DFT-LDA run on Ag2NaS4Sb (space group I-42m, tetragonal) finished: mean atomic volume = 23.7 A^3/atom